Computed values

Compound & Case & Functional & Shortest distance from the molecule's C to the surface's W [Å] & Shortest distance from the molecule's Ru to the surface's W [Å] & Height of the precursor's Ru above the undisturbed layer's top heavy atom [Å] & Net Bader charge of the adsorbed molecule [e] \\
\hline
clean (110) surface of tungsten & bis(ethylcyclopentadienyl)ruthenium adsorbed on a full inhibitor layer of acetylacetone (enol) (bound by Hacac → C5H7O2* + ½ H2; 2.7 per nm²), less one molecule per cell,, 1.48 nm² supercell & r2SCAN+rVV10 & 2.27 & 2.39 & -1.3 & -1.42 \\